DFT results

At the r²SCAN+rVV10 level, ZnO with dual cation substitution by Li (25%) and Sc (25%) in the layered-hexagonal (h-BN-type) phase, layers held planar (zero stress, one Zn24Li12Sc12O48 special quasirandom structure (SQS)) shows an average volume per cation of 22.89 Å^3 and a ratio of the c to the a lattice parameter of 1.249. According to r2SCAN, an In atom (bonded to 6 O; 2.52 Å from the defect) at an O vacancy holding two H (charge +2; as one H on metal and a hydroxyl; the missing O was bonded to 3 In and 1 Ga; nearest metals In at 2.1 Å, Ga at 2.1 Å, In at 2.4 Å, In at 2.6 Å and In at 3.3 Å) in amorphous In-Ga oxide (In:Ga = 2:1) (remark: not checked against measurements; a learned potential made the glass; without the cell's charged background, about 0.2 eV higher per unit of positive charge; with the core hole its sign may differ) has an In 1s XPS binding energy shift (initial-state approximation) referenced to the mean of all In sites in the defect-free film of 0.07 eV and an In 1s BE shift (initial state only, same atom, defective minus pristine) of 0.17 eV. According to r2SCAN, a Ga atom (bonded to 4 O at 1.82 to 1.90 Å) (the lower in coupling of 2 such) in a-InGaO (In:Ga = 1:2) (melt-quench model no. 2, without defects) (remark: such values missed their lab check; a learned potential made the glass) has a gallium-71 quadrupolar coupling C_Q of -16.3 MHz and an EFG tensor asymmetry of 0.54. At the scalar-relativistic CCSD(T) level, the Xe–Os pair (neutral atoms, isolated) (energies in the center-of-mass system, collision at zero impact parameter, lowest state found) (remark: not checked against measurements; lacks spin-orbit coupling, which matters here; less sure, as one determinant describes the pair poorly) shows a distance of closest approach at 3 eV of 2.148 Å. At the PBE0-D3(BJ) level, the gas-phase reaction Ru(EtCp)2 + H2O → Ru(EtCp)(OH) + EtCpH shows a magnitude of the imaginary frequency at the transition state of 1107 cm^-1, a breaking O-H bond length in the transition state of 1.309 Å, a breaking Ru-C bond length in the transition state of 2.908 Å, a forming C-H bond length in the transition state of 1.293 Å and a forming Ru-O bond length in the transition state of 2.114 Å. According to r²SCAN-D4//PBE0-D3(BJ), the gas-phase reaction SiCl3(dmp) → SiCl3 + dmp (dmp: 3-dimethylaminopropyl) (remark: not checked against measurements) has a bond strength as the dissociation enthalpy at T = 298 K of 349.2 kJ mol⁻¹. At the ωB97M-V//PBE0-D3(BJ) level, the gas-phase reaction Ir(hfac)(cod) + H2 → IrH(cod) + Hhfac (cod: 1,5-cyclooctadiene, hfac: hexafluoroacetylacetonato) (remark: not checked against measurements) shows an enthalpy of reaction at 298 K of 208.3 kJ mol⁻¹, a Δ_rG (298 K, 1 bar) of 181 kJ mol⁻¹, a Δ_rG (500 K, 1 bar) of 161 kJ mol⁻¹ and a Δ_rG (700 K, 1 bar) of 142 kJ mol⁻¹. According to r²SCAN-D4//ωB97X-D3(BJ), the reactant complex (RC) for the ligand-exchange reaction AlF3 + Zn(C2H5)2 → Al(C2H5)F2 + Zn(C2H5)F in the gas phase (multiplicity = 1) (remark: not checked against measurements) has an enthalpy relative to the separated reactants at 298 K of -62.1 kJ mol⁻¹. According to r²SCAN+rVV10, dimethylbis(methylcyclopentadienyl)hafnium adsorbed on AlN(0001) surface terminated by NH2 on three quarters of the top Al and by NH3 on the remaining quarter (1.00 nm² periodic slab model) (remark: the polar slab has an unscreened field) has a dipole moment change per cell upon adsorption (positive end outward = positive) of 0.21 e Å, a ZPVE contribution to the adsorption energy of 0.01 eV and an adsorption entropy from harmonic vibrational frequencies at 250 °C and 1 bar of -183 J/(mol K). At the PBEsol on rescaled r²SCAN geometries level, a freestanding 0.24 nm thick membrane with (111) surface orientation, made of cubic ScAl3 (space group Pm-3m) (thickness of 1 atomic plane) (remark: not checked against measurements) shows an energy per atom relative to the bulk crystal at 0 K of 1.188 eV per atom and an excess energy per unit nominal surface area at 0 K of 1.32 J m⁻². According to PBEsol, the crystal surface cut parallel to the (1 1 -2 11) plane of hexagonal Ru (space group P63/mmc) (miscut from (0001), without reconstruction) (remark: not checked against measurements) has a surface energy per unit area of 3.46 J m⁻². At the HSE06 on r²SCAN geometries level, an O atom (bonded to 3 In and 1 Ga; 2.95 Å from the defect) at interstitial H (charge +1; as a hydroxyl; nearest metals Ga at 2.5 Å, Zn at 2.5 Å, Zn at 2.7 Å, Ga at 2.8 Å and Ga at 3.0 Å) in amorphous form of InGaZnO4 (remark: such values missed their lab check; a learned potential made the glass; includes a lasting rearrangement of the glass) shows a ¹⁷O quadrupole coupling constant (C_Q) of -2.29 MHz. At the ωB97M-V//r²SCAN+rVV10 with a CCSD(T) cluster correction level, the reaction SiH2Cl2(g) + H* → SiHCl2* + H2(g) (exchange with a surface group; the two bonds swap partners) at a surface Ge atom on hydrogen-terminated Ge(001)-2×1 surface (2.56 nm² simulation cell) (remark: not checked against measurements) shows an adsorption energy before reaction (negative if bound) of -0.33 eV, a reaction energy after desorption of the gaseous product, relative to the separated reactants of -0.45 eV, an E_rxn with the gaseous product still adsorbed, relative to the separated reactants of -0.55 eV and a desorption energy of the gaseous product of 0.10 eV. At the LAK + Boltzmann transport with a constant relaxation time level, orthorhombic AuNaGe (space group Imm2) (crystal structure from r²SCAN, cell edges a, b, c in order of increasing length) (remark: the same calculation in r2SCAN missed its lab check on Hall coefficients for a constant mean free path; so anisotropic that a polycrystal's value can lie far from the mean) shows a low-field ordinary Hall constant at 295 K for a field applied along the a direction (positive if hole-like) of 3.78 ×10⁻¹⁰ m³/C, an ordinary Hall coefficient for B ∥ b and ω_cτ ≪ 1 at 295 K (R_H < 0 for electrons) of 2.27 ×10⁻¹⁰ m³/C, an ordinary weak-field Hall coefficient at 295 K with the field along the c axis (negative for electron-like carriers) of 3.74 ×10⁻¹⁰ m³/C and an ordinary Hall effect (OHE) coefficient averaged over orientations at 295 K (weak field, negative for electrons) of 3.26 ×10⁻¹⁰ m³/C. According to scalar-relativistic LDA, an isolated pair of neutral Na and Br atoms (lowest electronic state found, classical scattering by the repulsive part of the potential, by centre-of-mass energy) (remark: not checked against measurements) has a σ_MT(E = 100 eV) of 3.05 Å², a σ_MT(E = 300 eV) of 1.77 Å², a σ_MT(E = 1000 eV) of 0.876 Å² and a σ_MT(E = 3000 eV) of 0.397 Å². According to HSE06 on r²SCAN geometries, a Ga atom (bonded to 5 O at 1.88 to 2.09 Å) (the lower in coupling of 2 such) in a-InGaO (In:Ga = 1:1) (melt-quench model no. 1, without defects) (remark: such values missed their lab check; a learned potential made the glass) has a gallium-71 quadrupolar coupling C_Q of -19.8 MHz. At the r²SCAN with semicore states level, an O atom (bonded to 1 In and 2 Ga at 1.81 to 2.09 Å) in amorphous In-Ga-Zn oxide (In:Ga:Zn = 2:2:1) (defect-free, quenched sample 1) (remark: such values missed their lab check; a learned potential made the glass) shows a ¹⁷O quadrupole coupling constant (C_Q) of 3.32 MHz. According to r²SCAN ΔSCF, a hydroxyl's O at interstitial H (charge +1) in a-InGaZnO (In:Ga:Zn = 4:1:1) (remark: a learned potential made the glass; without the cell's charged background, about 0.2 eV higher per unit of positive charge; some sites aren't minima in HSE06; some sites include a lasting rearrangement of the glass) has an O 1s BE shift vs. the defect-free film's O mean (average of 16 sites) of 1.52 eV, an E_b(O 1s, lowest of 16 sites) − E_b(O 1s, defect-free film mean) of 0.90 eV, a ΔBE(O 1s) relative to the O mean in the defect-free film (max of 16 sites) of 2.37 eV, a mean O 1s core-level binding-energy shift over the 3 sites bonded to 2 In (relative to the O mean in the defect-free film) of 1.14 eV, a relative O 1s binding energy (O mean in the defect-free film set to zero), mean across the 5 sites with 2 In + 1 Zn coordination of 1.54 eV and a mean O 1s core-level binding-energy shift over the 5 sites bonded to 3 In (relative to the O mean in the defect-free film) of 1.71 eV. At the ωB97M-V/SMD//B3LYP-D4 level, the first TS of Si-N bond scission by H3PO4 in aqueous solution (Si(NHSiH3)F2-NHSiH3 cluster model of silicon nitride) (3 further explicit waters, etchant at 1 mol/L, associative path; at this point: Si-O forms) shows a WBI(Si–N_leaving) of 0.83, a q_IAO(central Si) of 1.91 e, a partial charge on the leaving nitrogen from intrinsic atomic orbital analysis of -1.19 e and a bond order (Wiberg) of the nascent Si–O bond of 0.17. According to r²SCAN-D4/SMD//B3LYP-D4, the aqueous oxidation of the Si-C bond of Si(OSiH3)3-CH3 (a cluster model of a low-k organosilicate) by peracetic acid (stepwise oxidation mechanism, 3 additional explicit waters, etchant concentration 1 mol/L) (remark: this method missed its lab check; the change with temperature is unreliable) has a log10 of the reaction rate per bond in 1/s from the Eyring equation at 80 °C with 1 M etchant of -4.9. According to HSE06 at r²SCAN's lattice, the v_O-H_i associate in bixbyite In2O3 (space group Ia-3) (charge +1, C1 symmetry, local vibrational mode: the 2nd highest of 3) (remark: the H fills the vacancy) has a harm. freq. of 800 cm^-1. According to r²SCAN+rVV10, a •N≡Ga3 center near the interface of Al2O3 on GaN(0001) (1.1 Å into the GaN from interface 2, the N face, (000-1), of GaN against Al2O3, total charge 0, reaction: N• + H2 → N-H + H) (remark: one path at one site in one model; the start was held apart, and is no minimum; the released atom ends up bonded, not free; not checked against measurements) has an initial-state energy on the reaction path, measured from the bare neutral dangling bond and isolated H2 of 0.48 eV. According to rev-vdW-DF2, loss of hydrogen to the surface, cyclo[CH(SiH)CHCHCHCH]* → cyclo[CH(Si)CHCHCHCH]* + H*, on Ni-terminated δ-Ni2Si(100) (axes b < a < c) (remark: not checked against measurements) has a ΔE_rxn (species adsorbed separately) of -0.16 eV. According to r²SCAN+rVV10, a slab model of the monoclinic Hf0.5Zr0.5O2 (-101) surface (P21/c, free-standing, 8 cation layers) (alternating Hf and Zr planes, 2 O per surface per 35 Å² cell replaced by 2 F each) (remark: not checked against measurements) has an average surface M–O_3c bond length of 2.07 Å and an average net atomic charge (Bader) of surface oxygen with 3 cation neighbors of -1.29 e. At the HSE06-D3(BJ)//r²SCAN+rVV10 level, the etch step (*NH)2(*O)SiF + HF(g) + HF(g) → (*NH)(*O)SiF2 + *NH2 + HF(g) (HF breaking the Si-N back bond, with a second HF as the proton's relay) on Si2N2O (amorphous, surface groups per nm²: 1.7 NH2, 3.4 OH, 3.4 NH) (site: Si, initial bonds (Å): F 1.59, O 1.64, N 1.69, N 1.71, bond broken: 1.71 Å, cell area: 1.18 nm²) (remark: one patch of a glass that a learned potential made; one site of one small amorphous model; the surface is metastable, as it has a lower form) shows a calculated E_g of the thin slab before reaction, surface states included of 5.19 eV, a slab HOMO energy vs. vacuum before the reaction step of -6.20 eV and a vacuum-aligned LUMO level of the starting slab of -1.01 eV. According to ωB97M-V//ωB97X-D3(BJ), the gas-phase dissociative ionization e⁻ + PhCF3 → C7H4F3 (SMILES FC(F)(F)c1[c]cccc1) + H⁺ + 2 e⁻ (parent molecule: trifluoromethylbenzene) has a thermochemical threshold at 0 K of 18.34 eV. According to CCSD(T)//ωB97X-D3(BJ), gaseous AlCl(OiPr) (name: chloro(isopropoxo)aluminium) (remark: not checked against measurements) has an ionisation energy (vertical) of 8.35 eV, an AIE (cation rearranges) of 7.09 eV, an EA (vertical) of 1.43 eV, an EA_adiab of 2.02 eV and a negative-ion vertical detachment energy of 2.52 eV. At the HSE06 on r²SCAN geometries level, an In atom (neighbours O at 2.07, 2.11, 2.13, 2.16 and 2.22 Å; nearest metal In at 3.25 Å; 3.79 Å from the defect) at an O vacancy (charge +1; the missing O was bonded to 1 In and 3 Zn; nearest metals In at 2.1 Å, Zn at 2.2 Å, Zn at 2.5 Å, Zn at 2.7 Å and Zn at 3.3 Å) in a-InGaZnO (In:Ga:Zn = 3:1:1) (remark: a learned potential made the glass; it may ionize in a larger cell; this form is never the stable one in HSE06) shows a local s spin magnetization inside the PAW sphere of 0.006 electrons, a p-orbital spin population in the atom's PAW sphere of 0.002 electrons and an on-site d spin population (PAW sphere) of 0.000 electrons. At the rev-vdW-DF2 level, Si2H6 adsorbed on Si-terminated tetragonal MoSi2(112) precovered with 7.3 O per nm² (1.24 nm² cell) (remark: the surface itself rearranges; the layer rearranges into a lower form than its reference; may include a further rebuilding of the surface) shows a q_ads (Bader) of 0.05 e, a ΔWF on adsorption of -0.51 eV and a largest harmonic frequency of the adsorbed species of 2194 cm^-1. According to r²SCAN with HSE06 band edges, interstitial Co in zinc-blende AlP (space group F-43m) (remark: a lower state may be missing) has a lowest value of q among the stable charge states of -1 e. At the PBE0-D3(BJ) level, the gas-phase reaction AlF3(NMe3) → AlF3 + NMe3 shows an initial-state Al-N bond length for the ligand that is lost of 1.984 Å, a summed Wiberg-Mayer bond order to the departing ligand of 0.39, a k_rel (relaxed force constant) of the bond undergoing dissociation of 161 N/m, a Bader charge of the leaving ligand in the reactant of 0.06 e and a D_e to unrelaxed fragments of 239 kJ mol⁻¹. At the r2SCAN level, a F_O center in alpha-quartz SiO2 (net magnetization 1 μB (q = 0), 0 μB (q = -1), metastable geometry for q = 0) (remark: one charge is never the lowest (negative U); it has rearranged away from the named sites; such energies were too low in their lab check) shows a vertical photoionization energy for electron emission from charge state -1 of 5.36 eV and a vertical emission energy for recombination of a valence band hole with the defect in charge state -1 of 1.24 eV.